Calculated properties

According to PBE+D3(BJ), Pt3Te2 (I4/mmm) has a bulk modulus K of 72 GPa.